r2SCAN+rVV10 gives sulvanite-type Cu₃Se₄Ta a magnetic moment of 0.00 μ_B/atom.